First-principles data

GGA-PBEsol run on α-cristobalite SiO2(101) surface with 4.9 single silanol groups per nm², band of the bend of OH bonded to Si (mixed with the Si-O stretch of OH bonded to Si; motion of the slab's own bonds; 4 modes per cell) at the reacting site before the step O-H* + HfCp2Cl2 → O-Hf(C5H5)2Cl* + HCl, 1.6 nm² cell (remark: not checked against measurements; rough, from few k-points) finished: absolute IR intensity A per cell (E ∥ surface, both directions summed) = 410 km/mol
GGA-PBEsol run on uncovered (110) face of molybdenum, band of the antisymmetric deformation of CH3 bonded to three Mo (the higher in wavenumber of 2 such; one mode per cell) at the reacting site after the step OMe* → O* + CH3* (earlier: OMe is adsorbed alone), 1.1 nm² cell (remark: not checked against measurements; the product may have lower forms) finished: IR intensity per cell with the field normal to the surface = 0.0 km/mol
r²SCAN+rVV10 run on Si(111), with one OH on each top Si atom, band of the torsion of OH bonded to Si (mixed with the motion of the slab's own bonds; 5 modes per cell) at the reacting site before the step O-H* + HfCl4 → O-HfCl3* + HCl, 1.2 nm² cell (remark: not checked against measurements; an idealized termination; less sure, as it couples to atoms that were held) finished: IR intensity per cell with the field normal to the surface = 0.1 km/mol
GGA-PBEsol run on β-Si3N4(10-10) with NH2 and NH coverages of 4.5 and 4.5 nm⁻², band of the rock of CH3 bonded to Si (the highest in wavenumber of 3 such; 3 modes per cell) at the reacting site after the step N-H* + SiMe3(NMe2) → N-SiMe3* + HNMe2, 1.3 nm² cell (remark: not checked against measurements; the product may have lower forms; rough, from few k-points) finished: absolute IR intensity A per cell (E ∥ surface, both directions summed) = 250 km/mol